First-principles data

W native oxide (a-WO₃ model, OH coverage 4.1 nm⁻²) versus a-SiO₂ (OH coverage 4.1 nm⁻²), initial uptake of MoCl5 after the inhibitor bis(dimethylamino)dimethylsilane (100 Pa; a full layer wherever it stays), precursor at 10 Pa
functional: transition-state theory on HSE06-D3(BJ)//r2SCAN+rVV10 (no better than guessing on published processes)
remark: r2SCAN+rVV10 missed its lab check on sticking probabilities; first steps on ideal surfaces, not a film's selectivity; one patch of a glass that a learned potential made; the slab has a lower form; this approach missed its lab check on selectivity; uptake on oxidised W may be too high
decades of uptake selectivity, oxidised W over SiO₂, at 250 °C: 8.6